When a (110)-oriented orthorhombic NbPt2 surface (Immm) (9.1 Å thin film) is calculated with DFT-LDA, the density of states within about 0.2 eV of the Fermi level is 0.628 states/eV per atom.

When a sheet of 1T-TiSe2 (P-3m1) (3 layers) is calculated with rev-vdW-DF2, the density of states within about 0.2 eV of the Fermi level is 0.288 states/eV per atom.

When the (010) surface of NiSi (Pmmn) (11.4 Å film) is calculated with r2SCAN+rVV10, the density of states within about 0.2 eV of the Fermi level is 0.345 states/eV per atom.

We ran DFT (PBEsol) on fcc elemental silver and found that its density of states within about 0.2 eV of the Fermi level is 0.276 states/eV per atom and its mean Fermi velocity is 13.88 10⁵ m/s.

When monoclinic HfSnS2Se2 (P2/m) is calculated with r2SCAN+D3(BJ), the density of states within about 0.2 eV of the Fermi level is 0.088 states/eV per atom.

We ran PW91 on a (010)-oriented orthorhombic WMo surface (Cmmm) (11.1 Å thin film) and found that its density of states within about 0.2 eV of the Fermi level is 0.784 states/eV per atom.

When a (001)-oriented tetragonal IrPt4 surface (I4/m) (3.9 Å thin film) is calculated with PW91, the density of states within about 0.2 eV of the Fermi level is 1.563 states/eV per atom.

When tetragonal MoCo (P4/mmm) is calculated with DFT (PBEsol) (remark: doubtful), the density of states within about 0.2 eV of the Fermi level is 0.625 states/eV per atom.